First-principles data

Calculations on rhombohedral CdGa$_{4}$Sb$_{4}$Se [R3m, no. 160] with a fit to the RPA's screening (on r2SCAN's bands) yield an inverse screening length μ of 1.14 Å⁻¹.